{"compound": "reaction Ru(EtCp)(dmpd)* → Ru(EtCp)* + dmpd* on Ru(0001) precovered with 7.5 CO per nm²", "system": "1.59 nm² cell, dmpd: 2,4-dimethylpentadienyl", "method": "harmonic transition-state theory on optB88-vdW//rev-vdW-DF2", "remark": "the same calculation in rev-vdW-DF2 missed its lab check on clean surfaces' barriers; the barrier may be too high, as the path starts above the reactants' lowest state; DFT didn't follow the whole path; may be too fast, as any rise to the separated fragments isn't counted", "log10 of the forward rate constant in s⁻¹ (200 °C)": -6.3, "log10 of the forward rate constant in s⁻¹ (300 °C)": -3.1, "log10 of the forward rate constant in s⁻¹ (400 °C)": -0.8}
{"compound": "amorphous In-Ga-Zn oxide (In:Ga:Zn = 2:1:1)", "system": "defect-free", "method": "LAK on r2SCAN geometries", "remark": "such values missed their lab check; a learned potential made the glass", "mean size of the quadrupole coupling C_Q of ⁶⁷Zn (highest of 8 quenched samples) [MHz]": 26.3, "scatter (1σ) of the mean size of the quadrupole coupling C_Q of ⁶⁷Zn (over 8 quenched samples) [MHz]": 2.2, "mean size of the quadrupole coupling C_Q of ⁷¹Ga (mean over 8 quenched samples) [MHz]": 16.2, "mean size of the quadrupole coupling C_Q of ⁷¹Ga (lowest of 8 quenched samples) [MHz]": 14.0, "mean size of the quadrupole coupling C_Q of ⁷¹Ga (highest of 8 quenched samples) [MHz]": 17.6, "scatter (1σ) of the mean size of the quadrupole coupling C_Q of ⁷¹Ga (over 8 quenched samples) [MHz]": 1.2}
{"compound": "CoAl", "space_group": "Pm-3m", "system": "antisite disorder, long-range order parameter 0.91, where 1 is ordered and 0 random, begun with parallel moments, atoms at rest, averaged over directions", "method": "LDA + Kubo-Greenwood on PBEsol geometries", "remark": "not checked against measurements; from only two cells; a cell was relaxed with other moments than it ended with", "residual resistivity of one spin channel alone (spin parallel to the starting moments) [μΩ cm]": 200, "residual resistivity of one spin channel alone (spin antiparallel to the starting moments) [μΩ cm]": 350}
{"compound": "2H-tungsten diselenide", "system": "niobium-for-tungsten substitution next to a phosphorus-for-selenium substitution, 2H polytype, at the measured lattice, charge 0, Cs symmetry, local vibrational mode: the highest of 3", "method": "DFT-HSE06", "harmonic wavenumber [cm-1]": 385}
{"compound": "the reaction Ni(CO)* → Ni* + CO* on Si-terminated NiSi2(111) precovered with 15.6 Ni per nm²", "system": "1.15 nm² cell", "method": "harmonic transition-state theory on r2SCAN+rVV10//rev-vdW-DF2", "remark": "the same calculation in rev-vdW-DF2 missed its lab check on clean surfaces' barriers", "log10 of the forward rate constant in s⁻¹ (200 °C)": 3.4, "log10 of the forward rate constant in s⁻¹ (300 °C)": 4.9, "log10 of the forward rate constant in s⁻¹ (400 °C)": 5.9, "log10 of the backward rate constant in s⁻¹ (300 °C, per site at unit coverages)": 7.3}
{"compound": "indium gallium oxide (amorphous, 1 In per 2 Ga)", "system": "O atom (bonded to 1 In and 2 Ga; 3.32 Å from the defect) at an O vacancy with one H 2.3 Å away (charge -1; as H on metal; the missing O was bonded to 1 In and 3 Ga; the metals nearest to the vacant site are Ga at 1.6 Å, Ga at 1.7 Å, Ga at 2.3 Å, In at 2.7 Å and Ga at 3.3 Å)", "method": "DFT-r2SCAN", "remark": "not checked against measurements; a learned potential made the glass; metals trap two of the electrons, and in HSE06 such forms are almost never as stable as charge +1; without the cell's charged background, about 0.2 eV higher per unit of positive charge; with the core hole its sign may differ", "initial-state O 1s binding-energy shift (relative to its element's mean in the defect-free film) [eV]": 0.19, "initial-state O 1s binding-energy shift (relative to the same atom without the defect) [eV]": 0.10}
{"compound": "otherwise clean GaP(110)", "system": "reaction Ga(C2H5)2* → GaC2H5* + H* + C2H4(g) (β-hydride elimination; the group's β H atom goes to a surface Ga atom that is three or more bonds from its site) at two bonded surface atoms (Ga-H and P-Ga(C2H5)2), slab area 1.25 nm² per cell", "method": "transition-state theory on r2SCAN+rVV10", "remark": "not checked against measurements; the products lie above the transition state", "log10 of the rate constant of crossing the barrier in s⁻¹ (400 °C)": 4.0, "log10 of the rate constant of crossing the barrier in s⁻¹ (550 °C)": 5.5, "log10 of the rate constant of crossing the barrier in s⁻¹ (700 °C)": 6.6}
{"compound": "amorphous InGaZnO4 with 6.9 OH per nm²", "system": "band of the bend of OH bonded to two Zn (the higher in wavenumber of 2 such; one mode per cell) at the reacting site after the step O-H* + SiH3(NiPr2) → O-SiH3* + HNiPr2, 1.2 nm² cell", "method": "rev-vdW-DF2", "remark": "not checked against measurements; one small patch, and a learned potential made the glass; the product may have lower forms", "infrared intensity (per cell, field normal to the surface) [km/mol]": 0.1}
{"compound": "hexagonal gallium nitride", "system": "zinc-for-gallium substitution next to a gallium-site vacancy, total spin moment of 1 μB in the +1 charge state and 0 μB in the 0 charge state", "method": "DFT-r2SCAN", "remark": "the same atoms are lower as another defect; from an extrapolated curve; such barriers missed their lab check, and real ones can be far lower", "classical capture barrier from the configuration-coordinate curves (hole capture at charge 0) [eV]": 0.06}
{"compound": "adsorbate-free RuAl(110)", "system": "ordered monolayer of the phosphonic acid C4H11O3P (R-PO(OH)2 → RPO3* + H2, R = butyl), 3.19 molecules/nm², 2 per cell", "method": "r2SCAN+rVV10 on rev-vdW-DF2 geometries", "remark": "this kind of calculation missed its lab check; r2SCAN+rVV10's magnetism here may be an artefact; such changes were mostly too negative; the molecules pull a cation off the surface, and may etch it", "change in work function on coating [eV]": -1.43}
{"compound": "Ge(110) surface with each topmost Ge atom bonded to one H atom", "system": "etch step (*Ge)(*GeH)GeF2 + HCl(g) → (*GeH)GeClF2 + *GeH (HCl breaking the Ge-Ge back bond; once the site has reacted with 1 HF), supercell cross-section 1.36 nm²", "method": "HSE06-D3(BJ)//r2SCAN+rVV10 with a ωB97M-V cluster correction", "remark": "r2SCAN+rVV10 missed its lab check on barriers", "activation barrier (from the adsorbed state) [eV]": 2.11, "transition-state energy (relative to the separated reactants) [eV]": 1.90, "reverse barrier [eV]": 2.60}
{"compound": "hexagonal lanthanum oxide", "space_group": "P-3m1", "system": "iron-for-lanthanum substitution, total spin moment of 4 μB in the -1 charge state and 3 μB in the -2 charge state", "method": "DD-r2SCAN", "remark": "it has rearranged away from the named sites; from an extrapolated curve; such values missed their lab check", "relaxation energy (charge -2, from the geometry of charge -1) [eV]": 1.53}
{"compound": "interstitial O at the interface between SiO2 and Si0.75Ge0.25(110) strained to the Si lattice", "system": "z = 3.3 Å into a-SiO2 (z = 0 at interface 1), nearest bonded atoms 2 Si at q = 0 and 2 Si at q = -2", "method": "HISS", "remark": "one site in one model; one charge is only metastable; its rebonding leaves an atom further out short of a bond; not converged with the cell's size; the same calculation in HSE06 missed its lab check", "transition level above valence band of Si0.75Ge0.25 (-1/-2) [eV]": 1.31}
{"compound": "rock-salt magnesium oxide", "system": "aluminum-for-magnesium substitution next to a lithium-for-magnesium substitution, charge 0, atom: O with 1 Al at 1.93 Å, 4 Mg at 2.06 to 2.22 Å and 1 Li at 2.18 Å, 1.9 Å from the defect", "method": "r2SCAN ΔSCF", "remark": "such values missed their lab check", "core-level O 1s binding-energy shift (relative to the perfect crystal) [eV]": 0.07, "initial-state part of the O 1s shift (relative to the perfect crystal) [eV]": 0.09, "final-state (screening) part of the O 1s shift (relative to the perfect crystal) [eV]": -0.02}
{"compound": "cubic CuPd", "space_group": "Pm-3m", "experiment": "a = 2.989 Å (B2 (CsCl type))", "method": "DFT-PBEsol", "lattice constant a [Å]": 2.961}
{"compound": "adsorbate-free Pt(111)", "system": "C atom (in C2H5Ga; bonded to 2 H, C and Ga) of reacted GaEt3 (split into C2H5Ga (on Pt) and 2 × C2H5 (on Pt)), adsorbed at a surface density of 0.94 × 10¹⁴ per cm²", "method": "RPBE ΔSCF on r2SCAN+rVV10 geometries", "remark": "its lab check passed, but had no case like this; other products may be lower", "core-level C 1s binding energy (from the Fermi level, calibrated to one measured line) [eV]": 283.78}
{"compound": "rutile-type TiO2 with 1 substitutional Bi on the Ti sublattice and 1 interstitial H per 16-formula-unit cell", "system": "stress-free P1 structure, lowest-energy arrangement identified", "method": "HSE06 on r2SCAN+rVV10 geometries", "remark": "not checked against measurements; the rutile cell can't hold a distortion that may lower it", "theoretical band gap [eV]": 2.51}
{"compound": "Si3Ge (P-4m2) with a substitutional Cd concentration of 7.5×10²⁰/cm³ (2.08% of Si lattice sites)", "system": "ordered alloy, periodic neutral dopants, 2Si+2Ge neighbor site, undoped r2SCAN lattice parameters, site sym. mm2, w/o SOC", "method": "TASK on r2SCAN geometries", "remark": "not checked against measurements", "theoretical band gap of the undoped host [eV]": 0.757}
{"compound": "gallium zinc oxide (amorphous, 2 Ga per 1 Zn)", "system": "Ga atom (bonded to 5 O; 3.65 Å from the defect) at an O vacancy holding one H (charge +1; as H on metal; the missing O was bonded to 3 Ga; nearest metals Ga at 1.8 Å, Ga at 1.9 Å, Ga at 2.8 Å, Ga at 3.5 Å and Ga at 3.7 Å)", "method": "DFT-r2SCAN", "remark": "such values missed their lab check; a learned potential made the glass; includes a lasting rearrangement of the glass; the sign means little, as η is near 1", "quadrupole coupling C_Q of ⁷¹Ga [MHz]": -16.7, "field-gradient asymmetry η": 0.96}
{"compound": "gas-phase reaction Ru(cyclo[CHCHCHCHN])(EtCp) + Si(CH3)(OSiH3)3 → Ru(cyclo[CHCHCHCHN])(CH3) + Si(OSiH3)3(cyclo[C(CH2CH3)CHCHCHCH])", "system": "second reactant: a molecular model of a methyl; surface modeled: a low-k organosilicate", "method": "ωB97X-D3(BJ)", "reaction entropy at 298 K and 1 bar [J/(mol K)]": 21.7, "zero-point contribution to the reaction enthalpy [kJ/mol]": -9.8}
{"compound": "an O vacancy near the interface of amorphous Al2O3 on ZnO(11-20)", "system": "3.1 Å into the amorphous Al2O3 from interface 1, at a site bonded to 4 Al", "method": "DFT-HSE06", "remark": "one site in one model", "net spin moment (charge state +2) [μB]": 0.00, "shortest distance across the vacancy, Al-Al (charge state +2) [Å]": 2.85}
{"compound": "Hf(NH)F3* → HfF3* + NH* on Hf/N-terminated HfN(100)", "method": "harmonic transition-state theory on optB88-vdW//rev-vdW-DF2", "remark": "the same calculation in rev-vdW-DF2 missed its lab check on barriers", "log10 of the forward rate constant in s⁻¹ (200 °C)": -10.5, "log10 of the forward rate constant in s⁻¹ (300 °C)": -6.2, "log10 of the forward rate constant in s⁻¹ (400 °C)": -3.2, "log10 of the backward rate constant in s⁻¹ (300 °C, per site at unit coverages)": 8.3}
{"compound": "orthorhombic Hf0.5Zr0.5O2(100) on amorphous SiO2", "system": "O atom (bonded to 2 Zr at 2.11 to 2.41 Å and 2 Hf at 2.16 to 2.27 Å; 2.2 Å from the defect's centre; 5.1 Å into the orthorhombic Hf0.5Zr0.5O2 from the interface) at an O vacancy (charge +2; 5.9 Å into the orthorhombic Hf0.5Zr0.5O2 from the interface) in a stack", "method": "PBEsol ΔSCF on HSE06 geometries", "remark": "atoms' shifts narrowly missed their lab check; one small model of the interface; the alloy is an ordered stand-in", "core-level O 1s binding-energy shift (relative to the mean line inside the orthorhombic Hf0.5Zr0.5O2 without the defect) [eV]": 0.70, "initial-state part of the O 1s shift (relative to the mean line inside the orthorhombic Hf0.5Zr0.5O2 without the defect) [eV]": 0.79, "final-state (screening) part of the O 1s shift (relative to the mean line inside the orthorhombic Hf0.5Zr0.5O2 without the defect) [eV]": -0.09}
{"compound": "cubic aluminum antimonide (AlSb)", "space_group": "F-43m", "system": "O_Sb at the (111) intrinsic stacking fault, net charge +1 e", "method": "r2SCAN (VASP)", "remark": "not checked against measurements; uncertain by about 0.005 eV from the potential step across the fault", "segregation energy (on the site nearest the fault plane, negative if bound, from the side of the polar fault on which the guest's energy is lower) [eV]": -0.029, "segregation energy (on the lowest site near the fault, negative if bound, from the side of the polar fault on which the guest's energy is lower) [eV]": -0.038}